r2SCAN predicts that a neutral Ba vacancy (site 2 of 2) in Ba2AuSi in R3m (28-atom cell) has an average outward displacement of the defect's nearest neighbors of -0.005 Å and a largest displacement of a host atom of 0.097 Å.